DFT results

formula & space group & functional & remark & mixing energy relative to BaO and CaO in the Fm-3m structure [meV atom⁻¹] \\
\hline
ordered Ba0.5Ca0.5O & P4/mmm & DFT-r2SCAN & doubtful: two programs disagree under PBEsol & 199.3 \\